First-principles data

formula & space group & system & theory & remark & result \\
\hline
Ag$_{2}$P$_{2}$S$_{3}$Te$_{3}$ & Cm & - & PBE+D3(BJ) & doubtful: the gap is so narrow that the bands may be inverted & electron band mass 0.22 m_e \\
TaNbO$_{5}$ & Pm & at a pressure of 12 GPa & LDA & doubtful & first-shell Ta bond distance (max.) 2.053 Å \\
Au6SnGe & Pmm2 & - & GGA-PBEsol & - & enthalpy of formation -0.02 eV/atom \\
Ti3Nb2N5 & R-3m & -2.4% biaxial strain in the (10-10) plane & PET-MAD-S 1.6 (machine-learned potential) & - & volume 9.8 A^3/atom \\
Tl$_{6}$Ti$_{2}$VF$_{18}$ & P$\bar{3}$m1 & - & PBE+U & - & magnetic moment per atom 0.04 μB per atom \\
CdMg$_{2}$ZnO$_{4}$ & Amm2 & +2.4% (001) biaxial strain & GGA-PBEsol & - & lattice constant a 3.411 Å; unit-cell edge length b 8.077 Å; c-axis lattice parameter 8.010 Å; density 4.371 g/cm^3; average distance from each atom to its closest neighbor 2.001 Å; shortest center-to-vertex distance in the Zn coordination polyhedron 1.998 Å \\
Ta$_{3}$CB$_{2}$ & Amm2 & - & MACE-MPA-0 (machine-learned potential) & - & enthalpy of formation -0.34 eV/atom \\
In$_{6}$AlAs$_{5}$Sb$_{2}$ & Cm & -0.5% uniaxial deformation along [010] & GGA-PBEsol & - & first-shell Sb bond distance (max.) 2.808 Å; average lateral strain 0.140 % \\